First-principles data

PET-OMat-S (machine-learned potential) predicts that Hf2Ru3Ni4 (C2/m) has a lowest zone-centre optic mode frequency (negative when imaginary) of 76.81 cm-1. r²SCAN gives Ag6 As2 Sr1 (No. 123) (P = 3 GPa) an a of 4.188 Å, a c of 9.929 Å, a ρ_calc of 8.434 g cm⁻³ and an average nearest-neighbour interatomic distance of 2.780 Å. vdW-DF-C09 gives Al3 Hf2 Mn4 (No. 164) (remark: doubtful: it includes the strain energy of another functional's geometry) a formation energy per atom of -0.24 eV per atom. PET-OMat-S (machine-learned potential) gives Pb3SnSeTe2S (Fmm2) a max. Γ phonon freq. (computed cell) of 178.0 cm-1. GGA-PBEsol predicts that MnFeCoNi (R3m) (+3% biaxial strain in the (0001) plane) has a magnetization M of 0.92 Bohr magnetons per atom. As measured, unstrained MnFeCoNi (fcc, Fm-3m) has a saturation moment per atom of 0.19 μB (as-cast, not at 0 K). r²SCAN gives Ni3 Sn1 (No. 194) an a of 5.249 Å, a c of 4.212 Å, a ρ_calc of 9.739 g cm⁻³ and an average nearest-neighbour interatomic distance of 2.540 Å. Experiment gives it a = 5.305, c = 4.254 Å (D0_19, phase stable below 900 C). GGA-PBEsol gives Ag4 Cu1 Ir3 (No. 10) (with the lattice vectors of Co₃Ag₄Cu) a reflectivity R(λ = 589 nm) of 70.72 %, a refractive index n (λ = 589 nm) of 2.283, an Im(ñ) at 589 nm of 4.517, a refractive index n (λ = 193 nm) of 1.241 and an Im(ñ) at 193 nm of 1.638. HSE predicts that NiCu2Al4 (Cmmm) has a formation energy per atom of -0.35 eV per atom. PBEsol+DMFT predicts that Cr1 Mg5 Ni2 O8 (No. 123) has a theoretical band-gap energy of 0.70 eV. PET-OMat-S (machine-learned potential) gives Cd1 Cl6 Na2 Sn1 (No. 146) a lowest zone-centre optic mode frequency (negative when imaginary) of 67.06 cm-1. HSE06+D3 gives Cl4 Sb4 Se3 Te1 (No. 156) (-1.6% biaxial strain parallel to (0001)) a CBM effective mass of 0.24 m_e. MACE-MPA-0+D3(BJ) (machine-learned potential) gives C₁₂H₁₀Br₂CdN₂O₄ (No. 2) (remark: doubtful: it relaxed to a cell whose proportions differ from the given one's by over 8%) a Voigt–Reuss–Hill shear modulus of 6.69 GPa, an isotropic Young's modulus in the Voigt–Reuss–Hill (VRH) scheme of 18.03 GPa and a VRH Poisson's ratio of 0.347. OFR2 gives Mo2Ru7Co (P3m1) a magnetization M of 0.08 Bohr magnetons per atom. SevenNet-0 (machine-learned potential) gives Cu3 Fe1 Ti4 (No. 123) (remark: doubtful: it relaxed to a cell whose proportions differ from the given one's by over 8%) a formation energy per atom of -0.19 eV per atom. SevenNet-l3i5 (machine-learned potential) predicts that Li1 Na1 O6 Te1 Ti1 (No. 146) has an atomic volume of 12.5 Å³ per atom. GGA-PBEsol predicts that Re3Si (Pm-3n) has an electronic DOS in a window of about ±0.2 eV centered on the Fermi energy of 0.927 states/eV per atom.